LAK on r2SCAN geometries run on low-density amorphous structure of InGaZnO4 at 5.53 grams per cubic centimetre, Zn atom (bonded to 4 O; to 5 O without the defect; 3.73 Å from the defect) at an O vacancy holding one H (charge -1; as H on metal; the missing O was bonded to 4 In; nearest metals In at 1.9 Å, In at 2.0 Å, In at 2.5 Å, In at 2.7 Å and Ga at 3.6 Å) (remark: such values missed their lab check; a learned potential made the glass; metals trap two of the electrons, and in HSE06 such forms are almost never as stable as charge +1; includes a lasting rearrangement of the glass) finished: zinc-67 quadrupolar coupling C_Q = 13.2 MHz
rev-vdW-DF2 run on amorphous SiO2 slab bearing 4.1 OH per square nanometer of surface, band of the antisymmetric Si-O stretch of O bonded to two Si (one mode per cell) at the reacting site after the step O-H* + Si2Cl6 → O-Si(SiCl3)Cl2* + HCl (SiCl3 = trichlorosilyl), slab model with a cell area of 1.5 nm² (remark: not checked against measurements; one small patch, and a learned potential made the glass; the product may have lower forms) finished: infrared intensity per cell for polarization perpendicular to the surface = 310 km/mol